HSEsol gives NiLaO$_2$ (P4/mmm) (at 15 GPa) a calculated bandgap of 0.00 eV. r2SCAN+D3(BJ) gives Sn$_2$WTaS$_8$ (P3m1) a calculated bandgap of 0.00 eV. sX-LDA gives Ge$_2$STe$_3$ (P$\bar{3}$m1) (lattice parameters set to Hf$_2$STe$_3$ values) a calculated bandgap of 0.00 eV. HSE06 predicts that Bi$_2$SnSe$_2$Te$_2$ (I$\bar{4}$m2) has a calculated bandgap of 0.00 eV.